Computed values

| crystal | theory | remark | result | lab value |
|---|---|---|---|---|
| trigonal Si3N4(10-10) contacted by hexagonal YGa2(10-11) | r2SCAN+rVV10 with HSE06 band edges | this method failed a lab check: a barrier's change between two metals on one substrate | electron Schottky barrier 3.92 eV; hole Schottky barrier 2.23 eV | - |
| trigonal La2O3(01-11) with a β-NaN3(01-12) overlayer | r2SCAN+rVV10 | - | separation work 0.44 J m⁻²; minimum atom–atom distance between film and substrate 2.27 Å; interface dipole Δ -0.57 eV | - |
| cubic GaP(111)B covered by cubic AlAs(111)A, fit 3 | r2SCAN+rVV10 with HSE06 band edges | not checked against measurements | valence-band edge of AlAs above that of GaP 0.07 eV; conduction-band edge of AlAs above that of GaP -0.17 eV | - |
| P42/mnm RuO2(110) on Imma Zn2SnO4(001) [spinel (100)] | r2SCAN+rVV10 | - | minimum atom–atom distance between film and substrate 1.93 Å | - |
| Si/Ge0.25Si0.75 grown on Si(110) | HSE06+SOC | - | conduction-band edge of Ge0.25Si0.75 above that of Si 0.060 eV; valence-band edge of Si above that of Ge0.25Si0.75 -0.276 eV; calculated Eg(Si) 1.123 eV; calculated Eg(Si0.75Ge0.25) 0.907 eV | the interface of Si with Si0.75Ge0.25: conduction band offset = 0 eV (in size, film, strained, on unstrained Si (y = 0), error 60 meV, in situ x-ray photoemission); the interface of Si0.75Ge0.25 with Si: valence band offset = 0.13 eV (Si0.75Ge0.25's edge is the higher) |
| Ge0.90625Si0.09375/Si grown on Si(001) | HSE06+SOC | - | conduction-band edge of Si above that of Ge0.90625Si0.09375 -0.343 eV; valence-band edge of Ge0.90625Si0.09375 above that of Si 0.953 eV; calculated Eg(Si0.09375Ge0.90625) 0.513 eV; calculated Eg(Si) 1.123 eV | - |
| monoclinic PrNbO4(22-1) with a rhombohedral Sb(01-15) overlayer | r2SCAN+rVV10 | this method failed a lab check: work of separation | separation work 0.38 J m⁻² | - |
| orthorhombic RuSb2(110) with a cubic GaN(110) overlayer | r2SCAN+rVV10 | - | separation work 1.67 J m⁻²; minimum atom–atom distance between film and substrate 2.12 Å; interface dipole Δ 0.60 eV | - |